| formula | space group | system | functional | remark | result |
|---|---|---|---|---|---|
| H-covered Ge(110) | - | reaction Si3H8(g) + H* → Si2H5* + SiH4(g) (exchange with a surface group; the molecule's Si atom gives one of its own H atoms to the leaving group, and takes the surface's) at a surface Ge atom, 1.36 nm² cell | ωB97M-V//r²SCAN+rVV10 | not checked against measurements | adsorption energy before reaction, E(adsorbed) − E(separated) -0.43 eV; net reaction energy including product desorption, from separated reactants to separated products -0.54 eV; energy of the adsorbed products relative to the separated reactants, before desorption -0.76 eV; desorption energy of the volatile product 0.23 eV |
| nickel | Fm3̄m | Ti solute substituting for Ni at the edge dislocation with Burgers vector 1/2⟨110⟩, b = 1/2⟨110⟩, line direction ⟨112⟩, slip plane (111), defect spacing of 8.7 Å along the line | RPBE | - | Ti nearest-neighbour distance in bulk 2.54 Å; q_Löwdin(Ti), bulk 0.14 e; Hirshfeld moment on the Ti atom in the bulk crystal 0.29 μB |
| formation of the RhF₅⁺/F⁻ ion pair in electron collisions with free RhF₆ molecules | - | - | ωB97M-V//ωB97X-D3(BJ) | not checked against measurements | thermodynamic threshold energy at 0 K 11.25 eV |
| β-Si3N4(0001) with 6.0 NH2 and 6.0 NH per nm² | - | intact adsorbed ZrCl4, coverage 0.67 per nm² | r²SCAN on r²SCAN+rVV10 geometries | - | adsorbate-induced vacuum level shift relative to the adsorbate-free surface 1.30 eV |
| gas-phase dissociative electron attachment e⁻ + GeMeEt → GeEt⁻ + CH3 | - | - | r²SCAN-D4//ωB97X-D3(BJ) | not checked against measurements | thermodynamic threshold energy at 0 K 1.51 eV |
| ZnCaGe | P6₃/mmc | structure optimized with r2SCAN | r²SCAN + Boltzmann transport with a constant mean free path | this method missed its lab check; the mean Hall coefficient's sign depends on the scattering that is assumed; the bands' parts of the mean Hall coefficient nearly cancel, so unequal scattering could change even its sign | ordinary low-field Hall coefficient RH for B ∥ a at 295 K (negative for electrons) -112 ×10⁻¹⁰ m³/C; RH (ordinary, B → 0, B ∥ c, T = 295 K, negative if electron-like) 99.6 ×10⁻¹⁰ m³/C; directionally averaged low-field Hall coefficient R0 at T = 295 K -41.2 ×10⁻¹⁰ m³/C |
| N,N'-diisopropylformamidine adsorbed on hydroxylated α-Al2O3(0001), with 15.3 bridging OH per nm² | - | intact molecule, surface coverage 0.73 nm^-2 | rev-vdW-DF2//r²SCAN+rVV10 | not checked against measurements | energy of adsorption, negative when adsorption is favorable -0.96 eV |
| gas-phase oxidative-addition pathway from MoBr₄ + H₂ to MoH₂Br₄ | - | - | CCSD(T)//ωB97X-D3(BJ) | the same calculation in ωB97M-V missed its lab check on transition metals' reaction enthalpies | heat of reaction ΔH at 298 K 126.4 kJ/mol |
| amorphous SiO₂ with 4.1 OH per 100 Å² of surface | - | tetrakis(dimethylamido)hafnium adsorbed on a full inhibitor layer of bis(dimethylamino)dimethylsilane (bound by SiMe2(NMe2)2 + H* → SiC4H12N* + C2H7N; 2.1 per nm²), less one molecule per cell,, lateral cell area: 1.45 nm² | transition-state theory on rev-vdW-DF2//r²SCAN+rVV10 | not checked against measurements; one patch of a glass that a learned potential made; the reference layer relaxed to a lower form; the slab has a lower form; with estimated vibrations | log10(k_des/s⁻¹) for molecular desorption at 150 °C 12.4 |
| wurtzite GaN doped with 16.7% B on the cation sites | - | (0001) layer, +1% biaxial strain, one quasi-random Ga₄₀B₈N₄₈ structure, lowest polarization-inversion path found with no constraint on the path, 48 formula units | r2SCAN | not checked against measurements | polarization reversal barrier 98.3 meV per formula unit |
| reaction 1/4 TiSi2(s) + Ti(CH3)Cl3(g) → 1/2 SiC(s) + 1/2 TiC(s) + 3/4 TiCl4(g) + 3/2 H2(g) | - | - | r²SCAN+rVV10//rev-vdW-DF2 | this method missed its lab check, putting depositions too far uphill | ΔE_elec of reaction -0.39 eV; ΔG at 200 °C with each gas at 1 bar -1.12 eV; ΔG at 300 °C with each gas at 1 bar -1.22 eV; ΔG at 400 °C with each gas at 1 bar -1.32 eV |
| interstitial O in amorphous In-Zn-O with an In/Zn atomic ratio of 1/2 | - | where, in charge state 0, a peroxide bond joins an O with 2.23 and 2.32 Å bonds to In and an O with 2.19, 2.29 and 2.41 Å bonds to In | HISS | a learned potential made the glass; not checked against measurements, and a related check on crystals missed; a single hole may be bound too weakly; one site in one model | correlation energy U -0.80 eV |
| a 3-layer stack of GaSe in AbbA BccB AbbA stacking | - | sites lettered from the bottom, anions in capitals | HSE06-D3(BJ) on r²SCAN+rVV10 geometries | not checked against measurements | potential step (top vacuum minus bottom vacuum) 0.0 mV; 2D sheet polarization normal to the plane (positive toward the top) 0.000 pC/m |
| YAu2Si2 | I4/mmm | - | r2SCAN | not checked against measurements | spin-summed Fermi surface area 17.8 Å⁻²; average Fermi velocity 8.82 ×10⁵ m/s; density of states at the Fermi level 0.246 states/(eV atom) |
| zincblende aluminum arsenide | F4̄3m | As vacancy, charge -1, atom: As with 4 Al at 2.44 to 2.48 Å, 4.0 Å from the defect | r²SCAN ΔSCF | such values missed their lab check | As 3d binding energy shift with respect to the pristine bulk -0.44 eV; initial-state term of ΔEB(As 3d) (defective minus perfect crystal) -0.38 eV; final-state term of the As 3d CLS (referenced to the defect-free bulk) -0.06 eV |
| otherwise hydrogen-terminated Si(110) surface | - | band of the Ge-H stretch of GeH bonded to Ge and two Si (one mode per cell) at the reacting site after the step Si2H6(g) → Si2H5* + H* (at two bonded surface atoms (bare Ge and bare Ge)), lateral cell size 1.3 nm² | PBEsol | the product may have lower forms | harmonic frequency 1997 1/cm |